DFT results

Compound & Space group & observed & Theory & Calculated electronic band gap [eV] \\
\hline
high-temperature clinoenstatite (MgSiO$_3$) & C2/c & MgSiO3 (enstatite, Pbca): band gap = 8.8 eV (300 K, normal-incidence specular reflectance) & DD-r²SCANH & 8.88 \\
tetragonal Zn$_5$TeSe$_4$ & I$\bar{4}$ & - & HSE & 2.32 \\